β-Si₃N₄(0001) covered with NH₂ (6.0 nm⁻²) and NH (6.0 nm⁻²), band of the bend of CH bonded to two C and Ru (mixed with the C-C stretch of CH2 bonded to two C; the 7th highest in wavenumber of 7 such; 3 modes per cell) at the reacting site after the step Ru(chd)(CO)3 → Ru(chd)(CO)2* + CO (chd = 1,3-cyclohexadiene), computational cell 1.5 nm² in area
functional: r2SCAN+rVV10
remark: such values missed their lab check in r2SCAN+rVV10; the product may have lower forms
harmonic frequency ω of the band's lowest-frequency mode: 821 cm-1
harmonic wavenumber of the highest mode in the band: 865 cm-1

(101) surface of α-cristobalite SiO₂ with 4.9 Q³ silanols/nm², band of the antisymmetric C-H stretch of CH3 bonded to N (the lower in wavenumber of 2 such; 2 modes per cell) at the reacting site before the step O-Hf(C5H5)(NMe2)(OH)* + H2O → O-Hf(C5H5)(OH)2* + HNMe2 (earlier: HfCp(NMe2)3 binds at O-H and loses NMe2 as HNMe2, then H2O replaces the grafted group's NMe2 with OH, releasing HNMe2), computational cell 1.6 nm² in area
functional: r2SCAN+rVV10
remark: such values missed their lab check in r2SCAN+rVV10
harmonic frequency ω of the band's lowest-frequency mode: 2991 cm-1
harmonic wavenumber of the highest mode in the band: 3001 cm-1

H-passivated Si(100)-2×1 surface made up of H–Si–Si–H dimers, band of the bend of SiH bonded to three Si (6 modes per cell) at the reacting site before the step Si-H* + Hf(NEt2)4 → Si-Hf(NEt2)3* + HNEt2, computational cell 1.2 nm² in area
functional: r2SCAN+rVV10
harmonic frequency ω of the band's lowest-frequency mode: 600 cm-1
harmonic wavenumber of the highest mode in the band: 634 cm-1